Ge-H bond cleavage of cluster GeH(SiH$_3$)$_2$-H (SiGe model) by F⁻(aq) with NH$_4$⁺(aq), direct reaction with 1 M pre-associated etchant without forming an adduct, 3 extra explicit solvent waters by ωB97M-V/C-PCM//B3LYP-D4 (remark: this method missed its lab check) => reactant-complex free energy at 25 °C, referenced to the free reactants 45.1 kJ mol⁻¹, Gibbs energy of the transition state relative to the separated reactants (Ge-F forms, Ge-N forms, Ge-H breaks and H transfer, 25 °C) 150.7 kJ/mol, relative Gibbs energy of the post-reaction complex (25 °C, separated reactants as zero) 51.3 kJ mol⁻¹
reactant complex of the gas-phase abstraction Ir(Me-amd)(CO)2 + H → Ir(CH3NC(CH3)NCH2)(CO)2 + H2, doublet; Me-amd: N,N'-dimethylacetamidinate by ωB97M-V//ωB97X-D3(BJ) (remark: not checked against measurements) => enthalpy at 298 K with respect to the infinitely separated reactants -140.4 kJ mol⁻¹
gallium mononitride, nitrogen–manganese complex (N$_{\mathrm{i}}$–Mn$_{\mathrm{Ga}}$), charge 0, spin 5/2, about C1 symmetry, nucleus: Mn with 5 N at 1.89 to 2.07 Å, part of the defect and with the most spin by r²SCAN on HSE06 geometries (remark: transition-metal guests' couplings missed their lab check; a state with opposed spins is lower; not HSE06's ground state; the orbital term is left out, and may be large) => A$_{iso}$(⁵⁵Mn) -65.8 MHz, axial hyperfine constant b(⁵⁵Mn) (A∥ = A$_{iso}$ + 2b) -18.3 MHz
β-gallia (space group No. 12), zirconium–zinc complex (Zr$_{\mathrm{Ga}}$–Zn$_{\mathrm{Ga}}$), charge +1, spin 1/2, on the Ga site with 4 O at a mean 1.84 Å and the Ga site with 6 O at a mean 2.00 Å, about C1 symmetry, nucleus: Zr with 6 O at 1.97 to 2.21 Å, part of the defect, 4.67 Å from the atom with the most spin by DD-PBE0 on HSE06 geometries (remark: the isotropic part is numerically unsure by about 3 MHz; the isotropic part lacks core polarization) => ⁹¹Zr isotropic hyperfine coupling constant -0.01 MHz
hydroxylated (101) face of α-cristobalite SiO$_2$ with 4.9 OH nm⁻² present as single silanols, band of the bend of OH bonded to Si (mixed with the Si-O stretch of OH bonded to Si; motion of the slab's own bonds; 5 modes per cell) at the reacting site after the step Zr-O-H* + HfCl4 → Zr-O-HfCl3* + HCl (earlier: ZrCl4 binds at O-H and loses Cl as HCl, then H2O replaces the grafted group's Cl with OH, releasing HCl (three times)), cell covering 1.6 square nanometres by PBEsol (remark: not checked against measurements; the product may have lower forms) => IR intensity per cell from the dynamic dipole normal to the surface 210 km/mol
cubic SrTiO$_3$ (Pm-3m) doped with Sn on 3.7% of the Ti sites (6.2×10²⁰ cm⁻³), periodic charge-neutral doping, pristine r2SCAN lattice constants, SOC not included by r2SCAN (remark: the same calculation in HSE06 missed its lab check; forms that distort the whole host were lower) => calculated change in the gap between the host-like VBM and CBM on doping 0.042 eV
Ir(CH$_2$CHCH$_2$)$_3$* on O-precovered Ir(211), 7.7 O nm⁻², 1.82 nm² of surface per periodic cell by RPBE//rev-vdW-DF2 (remark: the same calculation in rev-vdW-DF2 missed its lab check on clean surfaces; it binds differently on the clean surface) => shift in adsorption energy vs. the clean surface (positive if weaker) 2.76 eV
V_O near the interface of orthorhombic HfO$_2$ with its (100) face on amorphous Al$_2$O$_3$, 2.8 Å inside o-HfO$_2$ from interface #2, site with 4 Hf neighbours by r2SCAN (remark: one site in one model; the same calculation in HSE06 missed its lab check) => (0/-1) charge transition level above the VBM of orthorhombic HfO$_2$ 4.48 eV, (-1/-2) charge transition level above the VBM of orthorhombic HfO$_2$ 4.79 eV